Simulation summary

AgAuN4Te2 (P-1, no. 2), uniaxial strain ε = +1.5% along [010] by rVV10 => wavenumber of the lowest-lying optical phonon at the Brillouin zone centre (negative if imaginary) 41.14 cm^-1
trirutile-type MgBi2O6, +1% (001) biaxial strain, out-of-plane dimension fixed by PBEsol => wavenumber of the lowest-lying optical phonon at the Brillouin zone centre (negative if imaginary) 65.17 cm^-1
Ga3AlAs3Sb (R3m), +2.4% shear strain between [0001] and [1-100] by GAM => wavenumber of the lowest-lying optical phonon at the Brillouin zone centre (negative if imaginary) 43.06 cm^-1
TaGaSeCl4 (C2, no. 5), uniaxial strain ∥ [100]: -3%, transverse dimensions constant by r2SCAN+rVV10 => wavenumber of the lowest-lying optical phonon at the Brillouin zone centre (negative if imaginary) -25.07 cm^-1